Computed values

Compound	Case	Functional	Remark	CBM depth below vacuum [eV]
Sb2 Se1 Te2	nanosheet, bilayer, 180° twist, Te on top of Se	HSE06@PBE	doubtful	4.74
Ga1 In1 S1 Se1	nanosheet, bilayer, 180° twist, Se on top of In	r²SCAN+D3(BJ)	doubtful	4.76
tin disulfide (SnS2)	nanosheet, bilayer, 0° twist, S over deeper-lying S	r2SCAN meta-GGA	-	5.19
InTe	sheet, two layers, parallel, Te over a hollow	r2SCAN meta-GGA	-	3.86
Bi2S3	sheet, two layers, parallel, S over S	SCAN	-	5.29
zirconium disulfide (ZrS2)	nanosheet, bilayer, parallel stacking, S over S	HSE06 hybrid DFT	-	5.26
Ga1 In1 Se2	nanosheet	PBE+D3(BJ)	doubtful	4.40
Bi2 Se1 Te2	nanosheet, bilayer, parallel stacking, Te over Te	r2SCAN meta-GGA	doubtful	5.14
In2 S1 Se1	nanosheet, 2L, θ = 180°, Se-over-hollow registry	r²SCAN+D3(BJ)	doubtful	4.71
Ga2 S1 Se1	nanosheet, bilayer, 180° twist, S on top of Se	PBE+D3(BJ)	doubtful	3.69
indium monosulfide (InS)	nanosheet, 2L, parallel, top-layer S over bottom-layer In	PBE+D3(BJ)	-	4.70
PbBr2	sheet	HSE06@PBE	-	3.96
Al2SeS	sheet, two layers, parallel, Se over a hollow	HSE06 hybrid DFT	doubtful	3.91
tungsten disulfide (WS2)	nanosheet	PBE+D3(BJ)	-	3.76
tungsten ditelluride (WTe2)	nanosheet, bilayer, 180° twist, Te on top of W	DFT (PBEsol)	-	3.68
molybdenum diselenide (MoSe2)	nanosheet, bilayer, 180° twist, Se on top of Mo	rev-vdW-DF2	-	4.20
As1 Bi1 Se2 Te1	nanosheet, 2L, parallel, top-layer Te over bottom-layer Se	DFT-LDA	doubtful	5.35
Br1 Cl1 Ni1	nanosheet	MS2	doubtful	4.33
Bi1 Sb1 Se1 Te2	nanosheet, bilayer, 180° twist, Te on top of Se	DFT-LDA	doubtful	4.72
S1 Se1 W1	nanosheet, bilayer, 180° twist, S on top of W	HSE06 hybrid DFT	doubtful	3.16
PtSSe	sheet, two layers, parallel, Se over Se	PBE+D3(BJ)	doubtful	5.32
Ge1 Sb1 Sc1 Se4	nanosheet, bilayer, 180° twist, Se on top of Sb	DFT-LDA	-	5.11
MoS2	sheet, two layers, turned 180°, S over Mo	LAK	-	4.26
As1 Br1 Zn2	nanosheet	PBE+D3(BJ)	-	4.04